| Crystal | Case | Theory | Remark | Core-level O 1s binding-energy shift (relative to the substrate's own line) [eV] |
|---|---|---|---|---|
| pristine (0001) facet of hexagonal-phase La$_{2}$O$_{3}$ | O atom (in OH; bonded to H, and to 3 La of the surface; donating an H bond to O) of reacted H2O2 (split into 2 × OH (on La)), coverage 0.83 per nm² | HSE06 ΔSCF on r²SCAN+rVV10 geometries | its lab check passed, but had no case like this; the substrate's O line converged slowly; other products may be lower; a little less sure, as it converged slowly | 2.04 |